First-principles data

With r2SCAN, we obtain for D024 HfPt3 [P6_3/mmc, hexagonal] a shear modulus of 114 GPa and a Young's modulus of 296 GPa.

Calculations on MgPtO3 [R3c] with r2SCAN yield a shear modulus of 95 GPa and a Young's modulus of 247 GPa.

With r²SCAN+rVV10, we obtain for AlBiCdTe [R3m, rhombohedral] a shear modulus of 19 GPa and a Young's modulus of 51 GPa.

With r²SCAN+U, we obtain for Ba2CaCoCr2F14 [C2/c, monoclinic] a shear modulus of 31 GPa and a Young's modulus of 81 GPa.

Calculations on MgNi4Zn8 [I4/mmm, tetragonal] with r2SCAN yield a shear modulus of 52 GPa and a Young's modulus of 136 GPa.

Calculations on KPtAg [Imma] with r2SCAN yield a shear modulus of 34 GPa and a Young's modulus of 88 GPa.

With r2SCAN, we obtain for Ge4SeTh5 [Immm, orthorhombic] a shear modulus of 51 GPa and a Young's modulus of 128 GPa.

With r2SCAN, we obtain for Sb2Ti [I4/mcm, tetragonal] a shear modulus of 55 GPa and a Young's modulus of 137 GPa.

Calculations on K2Mo3O10 [C2/c, monoclinic] with r2SCAN yield a shear modulus of 10 GPa and a Young's modulus of 27 GPa.

Calculations on Bi2MgSe4 [R-3m, rhombohedral] with r²SCAN+rVV10 yield a shear modulus of 22 GPa and a Young's modulus of 55 GPa.

With r²SCAN+rVV10, we obtain for In4LiZr3 [I4/mmm, tetragonal] a shear modulus of 52 GPa and a Young's modulus of 131 GPa.

Calculations on BaMgSb2 [I4/mmm, tetragonal] with r²SCAN+rVV10 yield a shear modulus of 28 GPa and a Young's modulus of 68 GPa.

Calculations on Ca2In2S5 [P-3m1, trigonal] with r2SCAN yield a shear modulus of 16 GPa and a Young's modulus of 42 GPa.

With r2SCAN, we obtain for FeMn [Pm-3m, cubic] a shear modulus of 76 GPa and a Young's modulus of 187 GPa.

Calculations on CrCuF6 [R-3, rhombohedral] with r²SCAN+U yield a shear modulus of 49 GPa and a Young's modulus of 114 GPa.

Calculations on CoNiSi4 [R-3m] with r2SCAN yield a shear modulus of 89 GPa and a Young's modulus of 230 GPa.